Simulation summary

Task: estimate the MACE-MPA-0 (machine-learned potential) result for ordered Tl2Se0.5S0.5 (R-3m) (remark: without LO-TO splitting).
Answer: highest phonon wavenumber at q = 0 (without LO–TO splitting) 217 1/cm